First-principles data

Crystal, Space group, Theory, Result
Mg2Ir5GeB2, P4/mbm, r2SCAN, interband imaginary permittivity ε″ at 0.5 eV 42; interband imaginary permittivity ε″ at 0.75 eV 36; interband imaginary permittivity ε″ at 1 eV 18; interband imaginary permittivity ε″ at 1.25 eV 15; interband imaginary permittivity ε″ at 1.5 eV 15; interband imaginary permittivity ε″ at 2 eV 15
C4H3N5, P21/c, r²SCAN + spin-orbit coupling, r2SCAN gap with SOC 3.65 eV